First-principles data

Calculations on CdMgSc8Zr2 in I4/mmm with PET-MAD-S 1.6 (machine-learned potential) yield a bulk modulus of 51 GPa.

With PET-OMat-S (machine-learned potential), we obtain for As4Sc7Zr in I-42m a bulk modulus of 86 GPa.